Simulation summary

We ran r2SCAN+D3(BJ) on AuNO2F6 (P2/m) (remark: doubtful) and found that its calculated band gap is 2.48 eV. We ran AM05 on B4P2AsSb (Amm2) (at 7.5 GPa) and found that its calculated smallest direct gap is 0.702 eV. We ran HSE06 on HfTi2N2 (C2/m) and found that its density of states within about 0.4 eV of the Fermi level is 0.293 states/eV per atom. When ScPdAs (F-43m) is calculated with HSE06, the calculated smallest direct gap is 1.026 eV.